Calculated properties

We ran r2SCAN on the (001) surface plane of PtAu5Cu6 intermetallic in Immm, #71 (5.9 Å thin film) and found that its theoretical energy gap is 0.00 eV.

We ran PET-OMat-S (machine-learned potential) on Y2Pd2In intermetallic in P4/mbm, #127 and found that its atomic volume is 22.4 Å^3/atom.

We ran HSE12 on KCd2Zn2As3 (potassium cadmium zinc arsenide) in R-3m, #166 and found that its theoretical energy gap is 0.76 eV.

When CrB-type SrGe(001) in Cmcm, #63 (10.3 Å thin film) is calculated with r²SCAN+SOC, the surface energy is 0.63 J/m^2.

We ran r2SCAN on CdHg2Se3 (cadmium mercury selenide) in Cc, #9 and found that its unit-cell edge length a is 7.552 angstrom, its unit-cell parameter b is 13.08 angstrom, its length of lattice vector c is 7.558 angstrom and its angle β between the conventional lattice vectors a and c is 109.5 °.

When the (100) surface of Cu2GeSe2Te in Imm2 (8.1 Å film) is calculated with SCAN+rVV10, the CBM depth below vacuum is 4.90 eV.

We ran HSE06 on a neutral missing antimony atom (4-fold site) in Ca2Rh4InSb3 (calcium rhodium indium antimonide) in P-4m2, #115 (30-atom cell, μi = μi(pure element)) (remark: doubtful: it includes the strain energy of another functional's geometry) and found that its E_form is 2.65 eV.

We ran r²SCAN+rVV10 on Ag12AlGa5 intermetallic in P-62m, #189 and found that its density of states within about 0.4 eV of the Fermi energy is 0.294 states/eV per atom and its mixing energy relative to Ag2Al and Ag2Ga in the P-62m structure is -0.131 meV/atom.

When a neutral Pt vacancy (site 2 of 5) in Pt12Pd3Ga in P4/mmm (32-atom cell, from the pure elements) is calculated with PBEsol, the E_form is 0.76 eV.

We ran r²SCAN0 on VAl4O7 (vanadium aluminum oxide) in Cmcm, #63 and found that its theoretical E_gap (HOMO-LUMO) is 3.594 eV and its maximum site-projected spin moment is 2.457 μ_B.

When Cr substituting for W in WMo2VTe8 in P-6m2 (1 in 4) is calculated with B1WC (remark: doubtful), the theoretical largest energy gap near the Fermi level is 0.594 eV, the theoretical E_gap (HOMO-LUMO) is 0.594 eV, the net spin magnetisation per cell is 4 μ_B and the maximum site-projected spin moment is 2.422 μ_B.

When the (100) surface plane of Sn3O4 (tin oxide) in Pbam, #55 (18.2 Å thin film) is calculated with SCAN+rVV10, the CBM depth below vacuum is 4.32 eV.

When the (110) surface plane of HfFeRhAl intermetallic in F-43m, #216 (6.5 Å thin film) is calculated with PBEsol, the surface energy is 2.41 J/m^2.

We ran r2SCAN on the (10-10) surface plane of TiTaAl intermetallic in P6_3/mmc, #194 (7.9 Å thin film) and found that its surface energy is 2.54 J/m^2.

When a neutral missing gallium atom (site 2 of 2) in Ga2O3 (gallium oxide) in Ia-3, #206 (40-atom supercell) is calculated with r2SCAN, the net spin magnetisation per cell is 3 μ_B and the maximum site-projected spin moment is 0.295 μ_B.

When the (10-10) surface plane of Nb4W3Mo2 intermetallic in P-3m1, #164 (7.8 Å thin film) is calculated with r2SCAN (remark: doubtful), the density of states within about 0.2 eV of the Fermi energy is 0.875 states/eV per atom.